| Crystal | System | Theory | Si-Cl Wiberg bond order (bond to the leaving group) | Intrinsic atomic orbital charge on the central Si [e] | Intrinsic atomic orbital charge on the leaving Cl [e] | Si-F Wiberg bond order (new bond) |
|---|---|---|---|---|---|---|
| intermediate in the aqueous cleavage of the Si-Cl bond of Si(SiH3)3-Cl (a cluster model of silicon after a halogen's etch) by HF2⁻ | 1 further explicit water, etchant at 1 mol/L, associative path; at this point: adduct | ωB97M-V/SMD//B3LYP-D4 | 0.25 | 0.47 | -0.71 | 0.46 |